Calculated properties

1. wurtzite MgS (No. 186): r2SCAN+rVV10 hole mass (harmonic mean over directions) 0.742 m_e
2. Pt₃Rb₂Se₂S₂ (No. 42), periodic 1/1 multilayer: MS2 hole mass (harmonic mean over directions) 0.993 m_e
3. GaAlCu₂O₄ (No. 13), periodic 2/2 multilayer: TPSS (remark: doubtful) hole mass (harmonic mean over directions) 2.052 m_e
4. ZnMg₃S₂Te₂ (No. 25): DFT (PBEsol) (remark: doubtful) hole mass (harmonic mean over directions) 0.550 m_e
5. Pb2Sb2O4ICl (Amm2): DFT (PBEsol) hole mass (harmonic mean over directions) 2.059 m_e
6. BeMgCdSSe2 (Pmm2), 1 + 1 superlattice: DFT (PBEsol) hole mass (harmonic mean over directions) 0.434 m_e
7. InScN₂ (No. 113), periodic 2/2 multilayer: DFT (r2SCAN) (remark: doubtful) hole mass (harmonic mean over directions) 1.694 m_e
8. CaPbTl2Se2Br2 (R3m), 1 + 1 superlattice: r2SCAN+rVV10 hole mass (harmonic mean over directions) 0.397 m_e
9. Rb2CuAuC4 (P4/mmm), 1 + 1 superlattice: DFT (PBEsol) hole mass (harmonic mean over directions) 0.840 m_e, shear modulus (Hill average) 16.39 GPa, Young's modulus (Hill average) 42.45 GPa, elastic constant C11 26.57 GPa, elastic constant C12 14.80 GPa, elastic constant C13 0.76 GPa
10. Cu₂Na₂BrClI₂ (No. 156), periodic 1/1 multilayer: hybrid DFT (HSE06) hole mass (harmonic mean over directions) 0.695 m_e
11. MgSrPH (No. 187): DFT (r2SCAN) (remark: doubtful: the cell's symmetry or starting geometry may have kept it from a lower structure) hole mass (harmonic mean over directions) 0.422 m_e
12. MnLi₂Br₂Cl₂ (No. 65), periodic 1/1 multilayer: DFT (PBEsol) (remark: doubtful) hole mass (harmonic mean over directions) 1.691 m_e
13. Zn₂Rb₂AsP (No. 164), periodic 2/2 multilayer: DFT (PBEsol) hole mass (harmonic mean over directions) 0.112 m_e, shear modulus (Hill average) 25.24 GPa, Young's modulus (Hill average) 61.75 GPa, Poisson's ratio (Hill average) 0.223, longitudinal speed of sound in a polycrystal 4.090 km/s, transverse speed of sound in a polycrystal 2.442 km/s
14. Al4Se3STe2 (Cm): DFT (PBEsol) (remark: doubtful) hole mass (harmonic mean over directions) 0.559 m_e
15. In₂H₂SeS (No. 1), periodic 1/1 multilayer: r2SCAN+D3(BJ) hole mass (harmonic mean over directions) 2.194 m_e
16. TaYO₄ (No. 36): DFT (r2SCAN) hole mass (harmonic mean over directions) 2.110 m_e
17. MgPbSeTe (No. 186): AM05 hole mass (harmonic mean over directions) 0.534 m_e
18. ZnCdS₂ (No. 160): mBJ hole mass (harmonic mean over directions) 0.604 m_e
19. AgAuAl2S4 (P3m1), 1 + 1 superlattice: hybrid DFT (HSE06) hole mass (harmonic mean over directions) 0.746 m_e
20. Ag₂CsIBrCl (No. 59), periodic 2/2 multilayer: DFT (PBEsol) hole mass (harmonic mean over directions) 0.892 m_e
21. BiMg₂Ba₂SbH₂ (No. 99), periodic 1/1 multilayer: hybrid DFT (HSE06) hole mass (harmonic mean over directions) 0.335 m_e
22. Al₂Rb₂AsP (No. 10), periodic 1/1 multilayer: hybrid DFT (HSE06) hole mass (harmonic mean over directions) 0.451 m_e
23. Ga2Se2S (I41md): DFT (r2SCAN) hole mass (harmonic mean over directions) 0.447 m_e, median energy of the optical transitions 5.994 eV
24. ZnMnSr₂O₂SeS (No. 156), periodic 1/1 multilayer: DFT (r2SCAN) hole mass (harmonic mean over directions) 0.840 m_e, largest spin moment on one atom 4.365 μB, median energy of the optical transitions 6.845 eV
25. Pb₂MgCaP₄ (No. 82), periodic 1/1 multilayer: DFT (r2SCAN) hole mass (harmonic mean over directions) 0.335 m_e
26. CdAgNaS₂ (No. 156): r2SCAN-L (remark: doubtful) hole mass (harmonic mean over directions) 0.344 m_e
27. NbTaK₂O₆ (No. 160), periodic 1/1 multilayer: DFT (PBEsol) (remark: doubtful) hole mass (harmonic mean over directions) 1.460 m_e
28. post-perovskite SnCaO₃: TPSS (remark: doubtful) hole mass (harmonic mean over directions) 1.240 m_e
29. IrNbSi (No. 216): MS-B86bl (remark: doubtful) hole mass (harmonic mean over directions) 0.400 m_e
30. V₂BiInO₈ (No. 82), periodic 1/1 multilayer: vdW-DF-cx hole mass (harmonic mean over directions) 1.846 m_e
31. Sr₂SiGeO₆ (No. 123), periodic 1/1 multilayer: BEEF-vdW hole mass (harmonic mean over directions) 1.021 m_e, median energy of the optical transitions 9.707 eV
32. SnZrO₄ (No. 65), periodic 1/1 multilayer: SCAN+rVV10 hole mass (harmonic mean over directions) 1.695 m_e